First-principles data

* Mn2Ga2Sn3Si2 [I4/mmm]: DFT-PBEsol average volume per atom 18 Å^3/atom
* CaAs [P-62m]: r2SCAN+rVV10 total magnetic moment per atom 0.0 μB per atom